Simulation summary

r2SCAN run on SnNbO4 [C2/c], neutral O vacancy finished: change of the net moment by a vacancy = 0.00 μB
r2SCAN run on RbCu2TaTe4 [Ama2], neutral Cu vacancy finished: change of the net moment by a vacancy = 0.00 μB
PBEsol run on Ti7VN8 [Fm-3m], neutral N vacancy finished: change of the net moment by a vacancy = 0.00 μB
r2SCAN run on Hf7NbN8 [Fm-3m], neutral N vacancy finished: change of the net moment by a vacancy = 0.00 μB
r2SCAN run on VFeSb [F-43m], neutral vanadium vacancy finished: change of the net moment by a vacancy = 4.79 μB
r²SCAN+rVV10 run on CsPrHgSe3 [Cmcm], neutral Se vacancy (remark: 4f moments left out) finished: change of the net moment by a vacancy = 0.00 μB
r2SCAN run on Zr3Ni3Sb4 [I-43d], neutral Ni vacancy finished: change of the net moment by a vacancy = 0.00 μB
r2SCAN run on GdPdAl [P-62m], neutral Al vacancy finished: change of the net moment by a vacancy = 0.46 μB
r²SCAN+rVV10 run on TlGe3SbTe5 [Cm], neutral Te vacancy finished: change of the net moment by a vacancy = 0.00 μB
r2SCAN run on TiCoNi2 [Amm2], neutral Ni vacancy finished: change of the net moment by a vacancy = -0.17 μB
r²SCAN+rVV10 run on AgGaGeSe4 [I-4], neutral Ga vacancy finished: change of the net moment by a vacancy = 1 μB
r2SCAN run on kesterite Ag2ZnGeS4, neutral Zn vacancy finished: change of the net moment by a vacancy = 0.84 μB
r2SCAN run on Y7Pt2Se2 [Imm2], neutral Y vacancy finished: change of the net moment by a vacancy = 0.56 μB
r2SCAN run on Mg2CdZnO4 [I-42m], neutral O vacancy finished: change of the net moment by a vacancy = 0.00 μB
r2SCAN run on YCuTe2 [P2/m], neutral Cu vacancy finished: change of the net moment by a vacancy = 0.00 μB
r²SCAN+rVV10 run on Mo3S7Cl4 [P21/c], neutral Mo vacancy finished: change of the net moment by a vacancy = 0.00 μB
r2SCAN run on Ca2Pt2Si [C2/c], neutral Pt vacancy finished: change of the net moment by a vacancy = 0.00 μB
r²SCAN+rVV10 run on In2TeSe [P-6m2], neutral Se vacancy finished: change of the net moment by a vacancy = 0.00 μB
r2SCAN run on CuPt-ordered GaAlAs2, neutral Ga vacancy finished: change of the net moment by a vacancy = 1.67 μB
r²SCAN+rVV10 run on CuInI4 [I-4], neutral I vacancy finished: change of the net moment by a vacancy = 1 μB
r²SCAN+rVV10 run on Cd2ZnTe3 [Cc], neutral Te vacancy finished: change of the net moment by a vacancy = 0.00 μB
r2SCAN run on MgTiRh [P4/nmm], neutral Mg vacancy finished: change of the net moment by a vacancy = 0.00 μB
r2SCAN run on CaPt6Ga4 [P-6m2], neutral Ga vacancy finished: change of the net moment by a vacancy = 0.00 μB
r2SCAN run on IrIn3 [Pnma], neutral In vacancy finished: change of the net moment by a vacancy = 0.00 μB